Computed values

Q: What does hybrid DFT (HSE06) give for a (011)-oriented surface of Hf(SeO3)2 (hafnium(IV) selenite) (P21/c, monoclinic) (O-terminated, with Se and O beneath, from the bulk band edges)?
A: The electron affinity is 3.25 eV.

Task: estimate the hybrid DFT (HSE06) result for a (001)-oriented surface of In2BaAs2 (P2/m, monoclinic) (In-terminated, with As beneath, from the bulk band edges).
Answer: electron affinity 3.01 eV

Task: estimate the hybrid DFT (HSE06) result for a (100)-oriented surface of half-Heusler IrTiSb (TiSb-terminated, with Ir beneath, from the bulk band edges).
Answer: electron affinity 2.84 eV

Task: estimate the r2SCAN+rVV10 result for a (103)-oriented surface of Sn4SrTe5 (Immm, orthorhombic) (SnTe-terminated, with SnTe and SrTe beneath, from the bulk band edges).
Answer: electron affinity 3.52 eV